[r2SCAN+rVV10] monoclinic HfO2 (-111) surface after fluorination (18.3 × 10¹⁴ F atoms/cm²), surface O atom (bonded to 3 Hf; 3.2 Å below the adsorbate-free surface's top heavy atom; one of 2 alike) beside intact adsorbed Sn(NMe2)4, θ = 0.76 nm⁻² (remark: the surface is metastable, as it has a lower form; a bond of the surface opens): minimum O–Hf bond length = 2.03 angstrom, maximum O–Hf bond length = 2.09 angstrom